| crystal | symmetry | method | crystallographic density Dx [g/cc] | ⟨dNN⟩ [Å] | lattice parameter a [Å] | lattice constant c [Å] | average distance d_avg from Sc to the 2 nearest atoms [Å] |
|---|---|---|---|---|---|---|---|
| VSc6Te2 | P-62m | DFT (r2SCAN) | 4.660 | 2.860 | 7.660 | 4.038 | 2.870 |